DFT results

Crystal; Functional; Largest longitudinal piezoelectric stress coefficient [C/m²]; Largest longitudinal piezoelectric strain coefficient [pC/N]; Largest longitudinal piezoelectric voltage coefficient [mV m/N]; Largest piezoelectric shear coefficient [pC/N]; Hydrostatic piezoelectric coefficient [pC/N]; Largest coupling of a longitudinal thickness vibration [%]
half-Heusler ZrPtSn; DFT (r2SCAN); 0.02; 0.1; 0.8; 0.2; 0.0; 0.0